HfTi3CrN4 in Cm by SevenNet-l3i5 (machine-learned potential) => bulk modulus B0 213 GPa
VNiGa in P63/mmc, (11-20)-oriented surface, 8.2-Å-thick slab by LDA => work function 5.14 eV
NiIn2Te4 in C2 by rMS-RPBEl => N(E) within ~0.4 eV of EF 0.678 states/eV per atom
Sr2ZnWO6 in I4/m, point defect K_Sr, substituted fraction x = 1/6 by r2SCAN+rVV10 (remark: doubtful) => calculated width of the largest electronic gap close to EF 3.401 eV
A15 V3Pt, point defect Co_Pt, substituted fraction x = 1/8 by r²SCAN => unit-cell edge length a 4.764 Å, ⟨dNN⟩ (dopant site, 12-fold coordination) 2.606 Å, relative change in volume per atom -1.206 %
Nb8AsP7 in Amm2 by HSEsol => N(E) within ~0.4 eV of EF 0.156 states/eV per atom
Na2CdSTe in P3m1, (11-20)-oriented surface, 9.1-Å-thick slab by N12-SX => calculated Eg 2.67 eV
Mg3Zn3Se4O2 in R32 by PBEsol+D3(BJ) => mean atomic volume 18.8 A^3/atom